According to harmonic transition-state theory on optB88-vdW//rev-vdW-DF2, the reaction chd* → cyclo[CH₂CHCHCHCHCH]* + H* on Mo(110) precovered with 5.3 Br per nm² (1.12 nm² cell, chd: 1,3-cyclohexadiene) (remark: the same calculation in rev-vdW-DF2 missed its lab check on clean surfaces' barriers; the layer rearranges into a higher form than its reference, and a lower one may exist; may be too fast, as any rise to the separated fragments isn't counted) has a log10(kf/s⁻¹) at 200 °C of 11.2, a log10(kf/s⁻¹) at 300 °C of 11.6 and a log10(kf/s⁻¹) at 400 °C of 11.9.
At the harmonic transition-state theory on optB88-vdW//rev-vdW-DF2 level, the reaction Ir(CH2CHCHCH2)(Cp)* → Ir(Cp)* + CH2CHCHCH2* on Ir(211) precovered with 7.7 O per nm² (1.82 nm² cell) (remark: the same calculation in rev-vdW-DF2 missed its lab check on clean surfaces' barriers; may be too fast, as any rise to the separated fragments isn't counted) shows a log10(kf/s⁻¹) at 200 °C of 4.8, a log10(kf/s⁻¹) at 300 °C of 6.2, a log10(kf/s⁻¹) at 400 °C of 7.2 and a log10 of the probability of reaction per impinging gas molecule at 300 °C, provided the layer does not block it of 0.0.
According to harmonic transition-state theory on RPBE//rev-vdW-DF2, the reaction AlH3(N(CH3)3)* → AlH2(N(CH3)3)* + H* on Al-terminated RuAl(100) precovered with 1.9 chd per nm² (1.61 nm² cell, chd: 1,3-cyclohexadiene) (remark: may be too fast, as any rise to the separated fragments isn't counted) has a log10(kf/s⁻¹) at 200 °C of 5.7, a log10(kf/s⁻¹) at 300 °C of 7.0, a log10(kf/s⁻¹) at 400 °C of 8.0 and a log10 of the probability of reaction per impinging gas molecule at 300 °C, provided the layer does not block it of -1.8.
At the harmonic transition-state theory on rev-vdW-DF2 level, the reaction Ru(cyclo[C(CHCH3)CHCHCHCH])(EtCp)* → Ru(EtCp)* + cyclo[C(CHCH3)CHCHCHCH]* on Ru(0001) (remark: this method missed its lab check on barriers; an adsorbate's ring lies on the surface, and has nearly left its metal) shows a log10(kf/s⁻¹) at 200 °C of 12.1, a log10(kf/s⁻¹) at 300 °C of 12.3 and a log10(kf/s⁻¹) at 400 °C of 12.5.
According to harmonic transition-state theory on RPBE//rev-vdW-DF2, the reaction Rh(C2H4)2(acac)* → Rh(CH3C(O)CHC(CH2)O)(C2H4)2* + H* on Rh(211) precovered with 7.9 O per nm² (1.78 nm² cell, acac: acetylacetonate) (remark: the surface itself rearranges; may be too fast, as any rise to the separated fragments isn't counted; the reactant is unbound in this method, so this means little) has a log10(kf/s⁻¹) at 200 °C of -6.5, a log10(kf/s⁻¹) at 300 °C of -3.2 and a log10(kf/s⁻¹) at 400 °C of -0.9.
At the harmonic transition-state theory on optB88-vdW//rev-vdW-DF2 level, CH₃CCHCCH₃* → CH₃CCHCCH₂* + H* on θ-CuAl₂(101) (Al/Cu-terminated) (remark: the same calculation in rev-vdW-DF2 missed its lab check on barriers; the surface itself rearranges) shows a log10(kf/s⁻¹) at 200 °C of 3.1, a log10(kf/s⁻¹) at 300 °C of 4.8 and a log10(kf/s⁻¹) at 400 °C of 6.0.
At the harmonic transition-state theory on rev-vdW-DF2 level, cyclo[C(CHCH₂)CHCHCHCH]* -> cyclo[C(CHCH₂)CCHCHCH]* + H* on Al-terminated NiAl(100) (remark: this method missed its lab check on barriers) shows a log10(kf/s⁻¹) at 200 °C of -6.9, a log10(kf/s⁻¹) at 300 °C of -3.4, a log10(kf/s⁻¹) at 400 °C of -0.9 and a log10 of the backward rate constant in site⁻¹ s⁻¹ at 300 °C and unit coverages of -1.7.